First-principles data

Task: estimate the rev-vdW-DF2 result for the SiH3Cl–TiSi2(131) adsorption system (Strukturbericht C54 substrate, Si/Ti termination, Miller indices in the a < b < c setting) (remark: this method missed its lab check on binding energies; some starts fell apart, so it may be short-lived).
Answer: harmonic free energy of adsorption at 10 Pa (200 °C) -0.38 eV, harmonic free energy of adsorption at 10 Pa (300 °C) -0.14 eV and harmonic free energy of adsorption at 10 Pa (400 °C) 0.11 eV

Task: estimate the r²SCAN+rVV10//rev-vdW-DF2 result for AlH2I on Al-terminated gamma-TiAl(110) (remark: the same calculation in rev-vdW-DF2 missed its lab check on binding energies; a bond is so stretched that an adsorbate may be little more than its pieces; the slab's lower magnetic state isn't used).
Answer: harmonic free energy of adsorption at 10 Pa (200 °C) -1.14 eV, harmonic free energy of adsorption at 10 Pa (300 °C) -0.87 eV and harmonic free energy of adsorption at 10 Pa (400 °C) -0.61 eV

Q: What does rev-vdW-DF2 give for CHICO on Ru(0001) (remark: this method missed its lab check on binding energies; some starts fell apart, so it may be short-lived)?
A: The harmonic free energy of adsorption at 10 Pa (200 °C) is -1.89 eV, the harmonic free energy of adsorption at 10 Pa (300 °C) is -1.60 eV and the harmonic free energy of adsorption at 10 Pa (400 °C) is -1.31 eV.

Q: What does RPBE//rev-vdW-DF2 give for NbCl3 adsorbed on Si-terminated NbSi2(10-12) (remark: the same calculation in rev-vdW-DF2 missed its lab check on binding energies; the surface itself rearranges)?
A: The harmonic free energy of adsorption at 10 Pa (200 °C) is -1.38 eV, the harmonic free energy of adsorption at 10 Pa (300 °C) is -1.08 eV and the harmonic free energy of adsorption at 10 Pa (400 °C) is -0.78 eV.

Task: estimate the RPBE//rev-vdW-DF2 result for CH3I* on Al/Ir-terminated IrAl(110) (remark: the same calculation in rev-vdW-DF2 missed its lab check on binding energies).
Answer: harmonic free energy of adsorption at 10 Pa (200 °C) 0.88 eV, harmonic free energy of adsorption at 10 Pa (300 °C) 1.10 eV and harmonic free energy of adsorption at 10 Pa (400 °C) 1.32 eV

Q: What does rev-vdW-DF2 give for CH2NH on Rh(111) (remark: this method missed its lab check on binding energies)?
A: The harmonic free energy of adsorption at 10 Pa (200 °C) is -0.38 eV, the harmonic free energy of adsorption at 10 Pa (300 °C) is -0.11 eV and the harmonic free energy of adsorption at 10 Pa (400 °C) is 0.16 eV.

Q: What does r²SCAN+rVV10//rev-vdW-DF2 give for SiH2Cl2 adsorbate on Ni-terminated δ-Ni2Si(100) (lattice axes b < a < c) (remark: the same calculation in rev-vdW-DF2 missed its lab check on binding energies)?
A: The harmonic free energy of adsorption at 10 Pa (200 °C) is -0.92 eV, the harmonic free energy of adsorption at 10 Pa (300 °C) is -0.67 eV and the harmonic free energy of adsorption at 10 Pa (400 °C) is -0.42 eV.

Q: What does rev-vdW-DF2 give for Si2H6* on Co/Si-terminated CoSi(100) (remark: this method missed its lab check on binding energies; some starts fell apart, so it may be short-lived)?
A: The harmonic free energy of adsorption at 10 Pa (200 °C) is -1.00 eV, the harmonic free energy of adsorption at 10 Pa (300 °C) is -0.74 eV and the harmonic free energy of adsorption at 10 Pa (400 °C) is -0.48 eV.

Q: What does r²SCAN+rVV10//rev-vdW-DF2 give for IrI3(ads) on IrSi(011) (b < a < c setting) with outermost Si layer (remark: the same calculation in rev-vdW-DF2 missed its lab check on binding energies)?
A: The harmonic free energy of adsorption at 10 Pa (200 °C) is -4.12 eV, the harmonic free energy of adsorption at 10 Pa (300 °C) is -3.82 eV and the harmonic free energy of adsorption at 10 Pa (400 °C) is -3.52 eV.

Q: What does r²SCAN+rVV10//rev-vdW-DF2 give for Si3H8 on Si-terminated RhSi(011) (MnP prototype, axes b < a < c) (remark: the same calculation in rev-vdW-DF2 missed its lab check on binding energies; some starts fell apart, so it may be short-lived)?
A: The harmonic free energy of adsorption at 10 Pa (200 °C) is 0.07 eV, the harmonic free energy of adsorption at 10 Pa (300 °C) is 0.38 eV and the harmonic free energy of adsorption at 10 Pa (400 °C) is 0.68 eV.

Q: What does r²SCAN+rVV10//rev-vdW-DF2 give for Zn atom adsorbed on the Cu(111) surface (remark: the same calculation in rev-vdW-DF2 missed its lab check on binding energies)?
A: The harmonic free energy of adsorption at 10 Pa (200 °C) is -0.58 eV, the harmonic free energy of adsorption at 10 Pa (300 °C) is -0.38 eV and the harmonic free energy of adsorption at 10 Pa (400 °C) is -0.19 eV.

Task: estimate the rev-vdW-DF2 result for CH3CH2CH3 bound to the Si-terminated (210) face of TiSi (unit cell with b < c < a) (remark: this method missed its lab check on binding energies).
Answer: harmonic free energy of adsorption at 10 Pa (200 °C) 0.68 eV, harmonic free energy of adsorption at 10 Pa (300 °C) 0.90 eV and harmonic free energy of adsorption at 10 Pa (400 °C) 1.12 eV

Task: estimate the RPBE//rev-vdW-DF2 result for CO* on Si-terminated Mo5Si3(110) (remark: the same calculation in rev-vdW-DF2 missed its lab check on binding energies).
Answer: harmonic free energy of adsorption at 10 Pa (200 °C) -0.07 eV, harmonic free energy of adsorption at 10 Pa (300 °C) 0.16 eV and harmonic free energy of adsorption at 10 Pa (400 °C) 0.39 eV

Task: estimate the optB88-vdW//rev-vdW-DF2 result for SiH2I2 adsorbed on Si-terminated ZrSi2(021) (axes c < a < b) (remark: the same calculation in rev-vdW-DF2 missed its lab check on binding energies; some starts fell apart, so it may be short-lived).
Answer: harmonic free energy of adsorption at 10 Pa (200 °C) 0.55 eV, harmonic free energy of adsorption at 10 Pa (300 °C) 0.80 eV and harmonic free energy of adsorption at 10 Pa (400 °C) 1.05 eV

Q: What does r²SCAN+rVV10//rev-vdW-DF2 give for CH4 adsorbed on Mo(321) (remark: the same calculation in rev-vdW-DF2 missed its lab check on binding energies)?
A: The harmonic free energy of adsorption at 10 Pa (200 °C) is 0.59 eV, the harmonic free energy of adsorption at 10 Pa (300 °C) is 0.78 eV and the harmonic free energy of adsorption at 10 Pa (400 °C) is 0.96 eV.

Q: What does r²SCAN+rVV10//rev-vdW-DF2 give for RuO2* on Al-terminated RuAl(100) (remark: the same calculation in rev-vdW-DF2 missed its lab check on binding energies)?
A: The harmonic free energy of adsorption at 10 Pa (200 °C) is -5.44 eV, the harmonic free energy of adsorption at 10 Pa (300 °C) is -5.17 eV and the harmonic free energy of adsorption at 10 Pa (400 °C) is -4.90 eV.